Calculated properties

With r²SCAN, we obtain for Ti2CuH2 in I4/mmm a volume of 10 Å^3/atom. Calculations on LuCI in C2/m, #12 with r²SCAN+rVV10 yield a volume of 23 Å^3/atom. Calculations on Ca2CSb in I4/mmm, #139 with r²SCAN yield a volume of 26 Å^3/atom. Calculations on K2Na(BF4)3 in P212121 with r²SCAN+rVV10 yield a volume of 15 Å^3/atom.